[HSE06 at r2SCAN's lattice] GaAs, Be–Ga defect pair (Be_Ga–Ga_As), charge -1, C3v symmetry: mean distance from Be to 3 As neighbours (for the defect's Be, 64-site cell, one k-point) = 2.213 Å